When manganese phosphorus trisulfide (MnPS₃) (#12) is calculated with rev-vdW-DF2, the formation enthalpy is -0.48 eV atom⁻¹.
When NbW3Se8 (P-6m2) is calculated with r²SCAN+rVV10, the formation enthalpy is -0.70 eV atom⁻¹.
When ordered InSe₀.₇₅S₀.₂₅ (#164) (P3̄m1 ordering, 0% unlike pairs) is calculated with r²SCAN+D3(BJ), the formation enthalpy is -0.68 eV atom⁻¹.
We ran SevenNet-0 (machine-learned potential) on Co₂NiCu (#187) and found that its formation enthalpy is 0.07 eV atom⁻¹.
When 1T-MnTe2 (P-3m1) is calculated with PET-OMat-S (machine-learned potential) (remark: doubtful: it includes the strain energy of another functional's geometry), the formation enthalpy is -0.24 eV atom⁻¹. As measured, MnTe2 (Pa-3) has a formation enthalpy of -30 kcal/mol, or -0.434 eV/atom (298 K).
We ran DFT (PBE) on SrCaHfSnO₆ (#82) (remark: doubtful: it includes the strain energy of another functional's geometry) and found that its formation enthalpy is -2.81 eV atom⁻¹.
When FePt₂Ni (#123) is calculated with DFT (PBEsol), the formation enthalpy is -0.19 eV atom⁻¹.
When Cd₂Zn₆S₅Se₃ (#156) is calculated with PET-OMat-S (machine-learned potential), the formation enthalpy is -0.71 eV atom⁻¹.